Computed values

| Crystal | Case | Theory | Remark | Impurity segregation energy with respect to the substitutional position in bulk Ru (negative = attractive) [eV] |
|---|---|---|---|---|
| Hf segregated at the Σ7 (21-30)[0001] symmetric tilt grain boundary in hcp Ru | Ru substitutional site, 0.8 Å off the boundary plane, 1 solute/0.61 nm² | r²SCAN | this method missed its lab check | -0.81 |